Computed values

When CoCp2 adsorbed on Co/Si-terminated CoSi(100) precovered with 1.9 (Cp) per nm² (in-plane cell area 1.56 nm²) is calculated with optB88-vdW//rev-vdW-DF2 (remark: the same calculation in rev-vdW-DF2 missed its lab check on clean surfaces), the surface binding energy of the adsorbate, E_b (negative if bound) is -1.46 eV and the shift in adsorption energy vs. the clean surface (positive if weaker) is -0.06 eV.

We ran r2SCAN on an O atom (bonded to 2 In and 2 Zn; 2.67 Å from the defect) at interstitial H (charge -1; as H on metal; nearest metals Zn at 1.7 Å, In at 2.0 Å, Zn at 2.7 Å, In at 2.8 Å and Zn at 2.9 Å) in a-InZnO (In:Zn = 1:2) (remark: such values missed their lab check; a learned potential made the glass; usually not the lowest form at this charge; includes a lasting rearrangement of the glass) and found that its ¹⁷O C_Q is -3.96 MHz and its electric-field-gradient (EFG) asymmetry η is 0.34.

We ran r²SCAN ΔSCF on r²SCAN+rVV10 geometries on a Si atom (in C4H13N2Si; bonded to H and 2 N, and to O of the surface) of the adsorbed product of the step O-H* + SiH(NMe2)3 → O-SiH(NMe2)2* + HNMe2 on hydroxylated m-HfO2(-111) surface with terminal OH, bridging OH and H2O coverages of 2.3, 2.3 and 2.3 nm⁻² (at a coverage of 0.76/nm²) (remark: not checked against measurements; the product may have lower forms) and found that its Si 2p3/2 BE shift relative to Si bonded to H and 3 N in gaseous SiH(NMe2)3 is -0.19 eV, its initial-state part of the Si 2p3/2 shift (relative to Si bonded to H and 3 N in gaseous SiH(NMe2)3) is 0.79 eV and its final-state (screening) part of the Si 2p3/2 shift (relative to Si bonded to H and 3 N in gaseous SiH(NMe2)3) is -0.98 eV.

When a Ga atom (neighbours O at 1.83, 1.84, 1.89 and 1.92 Å; nearest metal In at 3.09 Å; 4.25 Å from the defect) at an O vacancy with one H 4.1 Å away (charge 0; as H on metal; the missing O was bonded to 1 In and 2 Ga; the metals nearest to the vacant site are In at 1.7 Å, Ga at 2.3 Å, Zn at 2.3 Å, Zn at 3.8 Å and Ga at 3.8 Å) in low-density a-InGaZnO4 model with ρ = 4.75 g·cm⁻³ is calculated with r2SCAN (remark: not checked against measurements; a learned potential made the glass; this method's Ga and In couplings were 30 to 70% too small in two measured radicals; the isotropic part lacks core polarization; this form is never the stable one in HSE06), the ⁶⁹Ga isotropic HFC constant is 48.4 MHz, the principal ⁶⁹Ga hyperfine coupling constant of smallest magnitude is 45.5 MHz, the intermediate-magnitude ⁶⁹Ga A-tensor principal component is 45.8 MHz and the largest-magnitude ⁶⁹Ga A-tensor principal component is 53.8 MHz.

When Cu(P(CH3)3)(acac) adsorbed on Al-terminated θ-CuAl2(001) precovered with 16.4 H per nm² (1.83 nm² cell, acac: acetylacetonate) is calculated with RPBE//rev-vdW-DF2 (remark: the same calculation in rev-vdW-DF2 missed its lab check on clean surfaces; the surface itself rearranges; a bond is so stretched that an adsorbate may be little more than its pieces; the layer rearranges into a higher form than its reference, and a lower one may exist; an adsorbed state may be short-lived; it may split as it lands; may include a further rebuilding of the surface), the surface binding energy of the adsorbate, E_b (negative if bound) is 0.73 eV.

We ran r²SCAN+rVV10//rev-vdW-DF2 on SiH3 adsorbed on Si-terminated NbSi2(10-12) precovered with 5.2 I per nm² (1.53 nm² cell) (remark: the same calculation in rev-vdW-DF2 missed its lab check on clean surfaces; the layer rearranges into a higher form than its reference, and a lower one may exist; an adsorbed state may be short-lived) and found that its formation energy relative to SiH4(g) and H2(g) is -0.67 eV and its shift in adsorption energy vs. the clean surface (positive if weaker) is 0.31 eV.

When an O atom (neighbours Zn at 1.91 Å (which has 4 O), Zn at 1.92 Å (4 O), Zn at 1.99 Å (4 O), Zn at 2.05 Å (4 O); 3.51 Å from the defect) at an O vacancy holding one H (charge +1; as H on metal; the missing O was bonded to 1 Ga and 3 Zn; nearest metals Ga at 1.8 Å, Zn at 2.0 Å, Zn at 2.3 Å, Zn at 3.1 Å and Ga at 3.4 Å) in a-GaZnO (Ga:Zn = 1:2) is calculated with HSE06 ΔSCF on r²SCAN geometries (remark: not checked against measurements; a learned potential made the glass; includes a lasting rearrangement of the glass; without the cell's charged background, about 0.2 eV higher per unit of positive charge), the core-electron binding energy shift ΔCEBE of O 1s from the O mean in the defect-free film is -0.03 eV.

We ran ωB97X-D3(BJ) on the transition state of the gas-phase silylation Cu(dmap)2 + SiHCl3 → Cu(SiCl3)(dmap) + Hdmap (doublet path, step 1 of 2; Hdmap: 1-dimethylamino-2-propanol, dmap: 1-dimethylamino-2-propoxide) and found that its Cu-O bond length (bond that breaks during the reaction) is 1.97 angstrom, its Cu-O Mayer bond order (bond broken by the reaction) is 0.97, its H-Si bond length (bond that breaks during the reaction) is 1.75 angstrom, its H-Si Mayer bond order (bond broken by the reaction) is 0.70, its Cu-Si bond distance (bond that forms during the reaction) is 3.53 angstrom and its copper-silicon bond order from Mayer analysis for the bond that the reaction forms is 0.03.